Calculated properties

MS2 predicts that a 2D sheet of strontium dithionate (SrS2O6) has an electron affinity of 1.97 eV. DFT-LDA gives a sheet of GaBNP an electron affinity of 4.32 eV. optB88-vdW predicts that K5HBr4(001) (space group I4/mmm) (t_film = 16.0 Å) has an electron affinity of 0.82 eV. DFT (PBEsol) predicts that FeMgF4(001) (space group C2/c) (t_film = 3.6 Å) has an electron affinity of 4.69 eV. HSE06 hybrid DFT gives Ga4InP4As(010) (space group Cm) (t_film = 5.9 Å) an electron affinity of 4.67 eV. HSE06@PBE predicts that the (0001) face of low quartz (silicon(IV) oxide) (t_film = 7.3 Å) has an electron affinity of 4.17 eV. Experimentally, SiO2 (amorphous) has an electron affinity of 0.9 eV (300 K, approximate). DFT (PBEsol) gives double perovskite barium holmium niobate(110) (t_film = 5.9 Å) an electron affinity of 3.76 eV. r2SCAN meta-GGA predicts that a 2D sheet of Bi5SbS3Te6 (remark: doubtful) has an electron affinity of 4.36 eV.